Calculations on a substitutional Ge impurity at the O site (site 3 of 4) in TaVO5 (Pnma) (substitution level 1/20) with PBEsol+SOC (remark: doubtful: differences from other cells or methods may come from unequal k-meshes, smearings or other settings) yield a maximum atom-resolved spin moment of 1.579 μ_B.